Computed values

aqueous [Ti(C2O4)3]²⁻ ion, distorted octahedral, singlet, ligand bound by 6 carboxyl O; ligand, in any protonation state: oxalate by B3LYP-D4/C-PCM with no outer waters -> bond length from Ti to the ligand's carboxyl O 1.967 Å